Computed values

The (11-20) surface of Tb(HCO2)3 in R3m (ending in O over H, C and O) was studied in r2SCAN, where its outward shift δz of outer O atoms with respect to mid-slab equals -0.92 angstrom. Within r2SCAN, a (110) slab of MoPt2-type WPt2 (WPt2 termination above WPt2) is found to have an outward shift δz of outer W atoms with respect to mid-slab of -0.11 angstrom and an outward shift δz of outer Pt atoms with respect to mid-slab of 0.01 angstrom. A (001) slab of K2NdP2S7 in P21/c (KS termination above P) was studied in r2SCAN+rVV10, where its outward shift δz of outer K atoms with respect to mid-slab equals -0.40 angstrom and its outward shift δz of outer S atoms with respect to mid-slab equals 0.05 angstrom. The (100) surface of Cu2CdSiTe2S2 in C2 (ending in half a plane of Cu over Te) was studied in r2SCAN, where its outward shift δz of outer Cu atoms with respect to mid-slab equals -1.15 angstrom.